First-principles data

According to PBEsol, monoclinic Nb₇Ta₂ (C2/m, #12) (+2% (100) biaxial strain, out-of-plane dimension fixed) has a mean density of states in a window of roughly ±0.2 eV centred on EF of 1.500 states/eV per atom, an energy difference ΔE with respect to the unstrained lattice of 16.63 meV per atom and a mean in-plane stress σ∥ (positive = tensile) of 7.190 GPa.
According to LDA (VWN), trigonal ordered ZrSe₁.₅Te₀.₅ (P3m1, #156) has a mean density of states in a window of roughly ±0.2 eV centred on EF of 0.208 states/eV per atom.
At the LDA level, cubic NiPt₇ (Fm3̄m, #225) (remark: doubtful) shows a mean density of states in a window of roughly ±0.2 eV centred on EF of 1.688 states/eV per atom.
At the LDA level, tetragonal AgSr₂ (I4/mmm, #139) (remark: doubtful) shows a mean density of states in a window of roughly ±0.2 eV centred on EF of 0.910 states/eV per atom.
According to SCAN, tetragonal MgMoZr₂ (P4/mmm, #123) has a mean density of states in a window of roughly ±0.2 eV centred on EF of 0.890 states/eV per atom and an average vF of 3.376 10⁵ m/s.
At the LDA+SOC level, orthorhombic Al₅W₃ (Pmmm, #47) (constrained to the Nb₃Al₅ lattice) shows a mean density of states in a window of roughly ±0.2 eV centred on EF of 0.753 states/eV per atom.
According to HSE06, orthorhombic WVZr (Imma, #74) has a mean density of states in a window of roughly ±0.2 eV centred on EF of 1.017 states/eV per atom.
At the HSEsol level, rhombohedral niobium(IV) telluride (NbTe₂) (R3m, #160) shows a mean density of states in a window of roughly ±0.2 eV centred on EF of 0.758 states/eV per atom and an average vF of 3.255 10⁵ m/s.
According to PBEsol+D3(BJ), InGa2AlN2As2 (Pm) (at 2 GPa) has a mean density of states in a window of roughly ±0.2 eV centred on EF of 0.148 states/eV per atom.
At the TM level, tetragonal Mg₂Sr₂SiGe (P4mm, #99) shows a mean density of states in a window of roughly ±0.2 eV centred on EF of 0.094 states/eV per atom.
At the OFR2 level, hexagonal RhTi₂C (P6₃/mmc, #194) (constrained to the V₂RhC lattice) shows a mean density of states in a window of roughly ±0.2 eV centred on EF of 0.439 states/eV per atom.
At the r2SCAN level, tetragonal ZrTe₄ (P4/mcc, #124) (constrained to the TiTe₄ lattice) shows a mean density of states in a window of roughly ±0.2 eV centred on EF of 0.257 states/eV per atom.
At the HSE06 level, orthorhombic Al₃PtRu₂ (Cmmm, #65) shows a mean density of states in a window of roughly ±0.2 eV centred on EF of 0.156 states/eV per atom.
According to mBEEF, WC-type zirconium monotelluride (+2.4% (101̄0) biaxial strain, out-of-plane dimension fixed) has a mean density of states in a window of roughly ±0.2 eV centred on EF of 0.148 states/eV per atom, an energy difference ΔE with respect to the unstrained lattice of 19.02 meV per atom and a mean in-plane stress σ∥ (positive = tensile) of 5.221 GPa.
According to r2SCAN, tetragonal Al₃Fe₄ (I4/mmm, #139) (uniaxial strain ε = +3% along [001]) has a mean density of states in a window of roughly ±0.2 eV centred on EF of 0.462 states/eV per atom, a spin polarisation of the electronic states near the Fermi level of -22.25 %, a maximum local spin moment of 2.653 Bohr magnetons, an energy difference ΔE with respect to the unstrained lattice of 4.094 meV per atom and a σ_uniaxial (tensile > 0) of 3.313 GPa.
According to PBEsol, tetragonal Ga₄Pt₃Sr (P4/mmm, #123) has a mean density of states in a window of roughly ±0.2 eV centred on EF of 0.450 states/eV per atom, a G_Hill of 23.73 GPa, a VRH Young's modulus of 66.50 GPa, a second-order elastic constant C11 of 141.8 GPa, a second-order elastic constant C12 of 82.83 GPa and a second-order elastic constant C13 of 104.8 GPa.
According to r2SCAN, orthorhombic RhW (Pmma, #51) (biaxially strained by +2.4% in the (010) plane) has a mean density of states in a window of roughly ±0.2 eV centred on EF of 0.757 states/eV per atom, an average vF of 5.168 10⁵ m/s, an energy difference ΔE with respect to the unstrained lattice of 33.95 meV per atom and a mean in-plane stress σ∥ (positive = tensile) of 14.95 GPa.
According to r2SCAN, tetragonal PdHf₂ (I4/mmm, #139) has a mean density of states in a window of roughly ±0.2 eV centred on EF of 0.591 states/eV per atom, an average vF of 4.976 10⁵ m/s, a G_Hill of 58.24 GPa, a VRH Young's modulus of 154.2 GPa, a second-order elastic constant C11 of 240.9 GPa and a second-order elastic constant C12 of 91.35 GPa.
According to LDA, trigonal Zn₂LaBaSi₂ (P3̄m1, #164) (biaxially strained by +1% in the (0001) plane) has a mean density of states in a window of roughly ±0.2 eV centred on EF of 0.616 states/eV per atom.
At the LDA level, B2 GaCo (Pm3̄m, #221) (3 GPa) shows a mean density of states in a window of roughly ±0.2 eV centred on EF of 0.673 states/eV per atom and an average vF of 2.772 10⁵ m/s.
According to LDA, hexagonal Nb₂AlB₆ (P6/mmm, #191) has a mean density of states in a window of roughly ±0.2 eV centred on EF of 0.235 states/eV per atom.
At the r2SCAN level, rhombohedral GaPt₂La (R3̄m, #166) shows a mean density of states in a window of roughly ±0.2 eV centred on EF of 0.519 states/eV per atom, an average vF of 5.790 10⁵ m/s, a direction-averaged ωp of 5.556 eV, an in-plane Drude plasma frequency of 6.107 eV, a Drude plasma frequency for light polarized along c of 4.245 eV and a (ρλ)_avg over directions of 11.25 10⁻¹⁶ Ω m².
According to mBEEF, tetragonal AgCoBa₂C (P4/mmm, #123) (3 GPa) has a mean density of states in a window of roughly ±0.2 eV centred on EF of 0.537 states/eV per atom.
According to HSE12, cubic TaTi₂Ge (Fm3̄m, #225) (constrained to the Ti₂TaSn lattice) has a mean density of states in a window of roughly ±0.2 eV centred on EF of 0.603 states/eV per atom and an average vF of 4.136 10⁵ m/s.